DFT results

| Crystal | Space group | Case | Method | Surface energy γ [J/m2] |
|---|---|---|---|---|
| tetragonal ordered Ba0.25Sr0.75TiO3 | P4/mmm, no. 123 | (201) face | DFT (r2SCAN) | 1.28 |
| hexagonal VNb3S6 | P6_322, no. 182 | (0001) face | DFT (r2SCAN) | 0.96 |